Simulation summary

Task: estimate the ωB97M-V/SMD//B3LYP-D4 result for the oxidation of the In–P bond in the InP cluster model In(OH)₂(H₂O)-PH₂ by H₂O₂ in aqueous solution (multistep oxidation pathway, [etchant] = 1 M, without additional explicit water) (remark: this method missed its lab check; includes the metal's uptake of water; the metal may hold too few waters).
Answer: electronic energy of the reactant complex relative to the separated reactants -53.0 kJ/mol, electronic energy of the first transition state relative to the separated reactants (2 H transfers) 77.9 kJ/mol, electronic energy of the first intermediate relative to the separated reactants (with the bond whole and no new group other than water on the metal) 2.5 kJ/mol, electronic energy of the second transition state relative to the separated reactants (In-O forms and H transfer) 42.8 kJ/mol, electronic energy of the second intermediate relative to the separated reactants (with the bond whole and a new group other than water on the metal) 0.8 kJ/mol and electronic energy of the product complex relative to the separated reactants -357.6 kJ/mol

Task: estimate the ωB97M-V/SMD//B3LYP-D4 result for W–O scission in WO₃ by NH₂OH(aq) (attacking atom: O, cluster model: WO₂(OH)-OWO₂OH) (pathway with the entering group first bound to the metal, at 1 M etchant with 3 more explicit waters) (remark: this method missed its lab check; includes the metal's uptake of water; the metal may hold too few waters; forms with a further bridge, which can be much lower, were left out).
Answer: electronic energy of the reactant complex relative to the separated reactants -142.3 kJ/mol, electronic energy of the intermediate relative to the separated reactants (with the bond whole and a new group other than water on the metal) -154.1 kJ/mol, electronic energy of the second transition state relative to the separated reactants (W-O breaks) -109.9 kJ/mol and electronic energy of the product complex relative to the separated reactants -109.8 kJ/mol

Task: estimate the ωB97M-V/SMD//B3LYP-D4 result for the aqueous cleavage of the Si-O bond of Si-OH at a bridgehead of the cage Si(OSiH2O)3SiH (a cluster model of SiO2) by water (helped by H3PO4) (with 3 extra explicit water molecules and 1 M etchant, via an associative route) (remark: this method missed its lab check).
Answer: electronic energy of the reactant complex relative to the separated reactants -50.0 kJ/mol, electronic energy of the first transition state relative to the separated reactants (Si-O forms) -4.1 kJ/mol, electronic energy of the intermediate relative to the separated reactants (adduct) -19.2 kJ/mol, electronic energy of the second transition state relative to the separated reactants (Si-O breaks and 2 H transfers) 14.2 kJ/mol and electronic energy of the product complex relative to the separated reactants -34.4 kJ/mol

Task: estimate the ωB97M-V/SMD//B3LYP-D4 result for the aqueous cleavage of the Si-Si bond of SiF3-Si(SiH3)2GeH3 (a cluster model of SiGe) by HF (3 further explicit waters, etchant at 1 mol/L, associative path) (remark: this method missed its lab check).
Answer: electronic energy of the reactant complex relative to the separated reactants -26.7 kJ/mol, electronic energy of the first transition state relative to the separated reactants (Si-F forms and H transfer) -26.8 kJ/mol, electronic energy of the first intermediate relative to the separated reactants (adduct) -61.6 kJ/mol, electronic energy of the second transition state relative to the separated reactants (Si-O forms) -22.3 kJ/mol, electronic energy of the second intermediate relative to the separated reactants (adduct) -38.5 kJ/mol and electronic energy of the third transition state relative to the separated reactants (Si-Si breaks and H transfer) 15.6 kJ/mol

Q: What does ωB97M-V/SMD//B3LYP-D4 give for the aqueous cleavage of the In-N bond of In(OH)F(H2O)-NHIn(OH)2(H2O) (a cluster model of InN) by H3PO4 (3 further explicit waters, etchant at 1 mol/L, a path on which the metal first binds the new group) (remark: this method missed its lab check; includes the metal's uptake of water; the metal may hold too few waters; forms with a further bridge, which can be much lower, were left out)?
A: The electronic energy of the reactant complex relative to the separated reactants is -167.8 kJ/mol, the electronic energy of the first transition state relative to the separated reactants (In-O forms) is -158.4 kJ/mol, the electronic energy of the intermediate relative to the separated reactants (with the bond whole and a new group other than water on the metal) is -189.7 kJ/mol, the electronic energy of the second transition state relative to the separated reactants (In-N breaks and H transfer) is -124.3 kJ/mol and the electronic energy of the product complex relative to the separated reactants is -199.6 kJ/mol.

Task: estimate the ωB97M-V/SMD//B3LYP-D4 result for the aqueous cleavage of the Si-N bond of SiF3-N(SiH3)2 (a cluster model of silicon nitride) by F⁻ (no further explicit waters, etchant at 1 mol/L, associative path) (remark: this method missed its lab check; with so few waters the separated reactants lie too high, so the etchant seems too reactive).
Answer: electronic energy of the reactant complex relative to the separated reactants -3.9 kJ/mol, electronic energy of the first transition state relative to the separated reactants (Si-F forms) -5.1 kJ/mol, electronic energy of the intermediate relative to the separated reactants (adduct) -154.0 kJ/mol and electronic energy of the product complex relative to the separated reactants 26.9 kJ/mol

Task: estimate the ωB97M-V/SMD//B3LYP-D4 result for Hf–N bond cleavage in HfF₃-NHHf(OH)₃ (a cluster model of an oxidized hafnium nitride surface) by HCl in aqueous solution (reactants plus 3 explicit H2O, preformed etchant complex conc. 1 M, incoming group attaches to the metal first) (remark: this method missed its lab check; includes the metal's uptake of water; the metal may hold too few waters; forms with a further bridge, which can be much lower, were left out).
Answer: electronic energy of the reactant complex relative to the separated reactants -278.3 kJ/mol, electronic energy of the first transition state relative to the separated reactants (Hf-Cl forms) -250.3 kJ/mol, electronic energy of the intermediate relative to the separated reactants (with the bond whole and a new group other than water on the metal) -304.6 kJ/mol, electronic energy of the second transition state relative to the separated reactants (Hf-N breaks) -230.8 kJ/mol and electronic energy of the product complex relative to the separated reactants -336.3 kJ/mol

Q: What does ωB97M-V/SMD//B3LYP-D4 give for the aqueous cleavage of the Si-N bond of Si(CH3)3-NHSiH3 (a cluster model of SiCN) by H2PO4⁻ (3 further explicit waters, etchant at 1 mol/L, direct path with no adduct) (remark: this method missed its lab check)?
A: The electronic energy of the reactant complex relative to the separated reactants is -35.4 kJ/mol, the electronic energy of the transition state relative to the separated reactants (Si-O forms and Si-N breaks) is 20.7 kJ/mol and the electronic energy of the product complex relative to the separated reactants is -79.7 kJ/mol.

Q: What does ωB97M-V/SMD//B3LYP-D4 give for the Si–N bond-breaking reaction in the etching of SiCN by aqueous HF₂⁻ with NH₄⁺, modeled by the Si(CH₃)₃-NHSiH₃ cluster (microsolvated by 3 additional H2O, c(preassociated etchant) = 1 mol/L, direct path without an adduct) (remark: this method missed its lab check)?
A: The electronic energy of the reactant complex relative to the separated reactants is -37.3 kJ/mol, the electronic energy of the transition state relative to the separated reactants (Si-F forms and Si-N breaks) is 1.0 kJ/mol and the electronic energy of the product complex relative to the separated reactants is -66.6 kJ/mol.

Task: estimate the ωB97M-V/SMD//B3LYP-D4 result for the reaction of the F⁻ anion with NbO(OH)₂–ONbO(OH)₂ (model compound for Nb₂O₅) that cleaves the Nb–O linkage in water (pathway with the entering group first bound to the metal, at 1 M etchant with 3 more explicit waters) (remark: this method missed its lab check; includes the metal's uptake of water; the metal may hold too few waters; forms with a further bridge, which can be much lower, were left out).
Answer: electronic energy of the reactant complex relative to the separated reactants -106.8 kJ/mol, electronic energy of the first transition state relative to the separated reactants (Nb-F forms) -116.9 kJ/mol, electronic energy of the intermediate relative to the separated reactants (with the bond whole and a new group other than water on the metal) -147.3 kJ/mol and electronic energy of the product complex relative to the separated reactants -115.9 kJ/mol

Task: estimate the ωB97M-V/SMD//B3LYP-D4 result for the cleavage of the Ge–O bond by aqueous HF₂⁻ in the GeH(SiH₃)₂-OH cluster model of SiGe (with 3 extra explicit water molecules and 1 M etchant, via an associative route) (remark: this method missed its lab check).
Answer: electronic energy of the reactant complex relative to the separated reactants -34.7 kJ/mol, electronic energy of the first intermediate relative to the separated reactants (adduct) -24.9 kJ/mol, electronic energy of the second transition state relative to the separated reactants (2 H transfers) -4.3 kJ/mol, electronic energy of the second intermediate relative to the separated reactants (adduct) -44.2 kJ/mol and electronic energy of the product complex relative to the separated reactants -57.7 kJ/mol